Simulation summary

compound & space group & functional & remark & result \\
\hline
V5C4N & R-3m & r2SCAN meta-GGA & - & volumetric mass density 5.944 g/cm³; mean nearest-neighbor separation 2.059 angstrom; lattice parameter a 2.925 angstrom; unit-cell parameter c 35.83 angstrom; avg. NN distance at the V site (6 neighbors) 2.068 angstrom \\
Cs$_2$NiF$_5$ & #123 & HSE06 hybrid DFT & doubtful & directionally averaged hole effective mass (harmonic mean) 1.655 m_e \\